Calculated properties

According to DFT-LDA, GaAlLa₂O₆ (space group R3̄) has a CBM effective mass of 1.95 m0.